Simulation summary

DFT (r2SCAN) predicts that cubic YF3 (Pm-3m) has an electron band mass of 0.66 m_0.

DFT-LDA predicts that rhombohedral Sn2RbKO3 (R-3m) has an electron band mass of 0.23 m_0.

DFT-LDA predicts that rhombohedral HgPbSe2 (R3m) (remark: doubtful) has an electron band mass of 0.37 m_0.

DFT (PBE) predicts that triclinic V2NbTaO10 (P1) has an electron band mass of 1.34 m_0.

DFT (PBE) predicts that Ca8Bi3SbO2 (Amm2) has an electron band mass of 0.22 m_0.

DFT (PBE) predicts that orthorhombic CdPbCs2Br3Cl3 (Cmmm) has an electron band mass of 0.35 m_0.

LAK gives a 2D sheet of rhombohedral CdPSe3 (R-3) (1 layer thick) an electron band mass of 0.21 m_0.

DFT (PBE) gives monoclinic SbAs3Ta4O16 (P2) (remark: doubtful) an electron band mass of 0.90 m_0.

DFT-LDA predicts that monoclinic ordered Sr0.6Ca0.4O (C2/m) (remark: doubtful) has an electron band mass of 0.51 m_0.

DFT (PBE) predicts that ZnCdSc4O8 (R3m) has an electron band mass of 0.53 m_0.

DFT (PBEsol) gives monoclinic HfGe2Si3N8 (Cm) an electron band mass of 0.31 m_0.

DFT-LDA predicts that orthorhombic Al2GaInSc2N6 (Amm2) has an electron band mass of 0.28 m_0.

DFT (PBE) predicts that rhombohedral In3ScO6 (R3) has an electron band mass of 0.26 m_0.

DFT (r2SCAN) gives ZrCl4 (P2/c) (remark: doubtful) an electron band mass of 3.13 m_0.

PBE+D3(BJ) predicts that monoclinic Ga2In2Se3Te (Pm) (remark: doubtful: the gap is so narrow that the bands may be inverted) has an electron band mass of 0.08 m_0.

rev-vdW-DF2 gives monoclinic Sn2Ge2SSe3 (Pm) (remark: doubtful) an electron band mass of 0.29 m_0.

DFT-LDA predicts that rhombohedral Zn3Cd2S4Se (R3m) has an electron band mass of 0.12 m_0.

DFT (PBE) gives monoclinic VTi2HfO8 (Cm) (remark: doubtful) an electron band mass of 2.35 m_0.

DFT (PBEsol) predicts that rhombohedral GaInSc2O6 (R3) has an electron band mass of 0.38 m_0.

DFT (r2SCAN) gives triclinic InScSiGeO7 (P1) an electron band mass of 0.46 m_0.

DFT (PBEsol) predicts that a 2D sheet of Al8Te4SeS3 has an electron band mass of 0.45 m_0.

PBE+D3(BJ) predicts that P-AuBr has an electron band mass of 0.69 m_0.

DFT-LDA gives trigonal ordered In0.5Ga0.5Se (P-3m1) (remark: doubtful: the gap is so narrow that the bands may be inverted) an electron band mass of 0.05 m_0.

LDA (VWN) predicts that a 2D sheet of monoclinic BiSbS3 (P21/m) (1 layer thick) has an electron band mass of 0.16 m_0.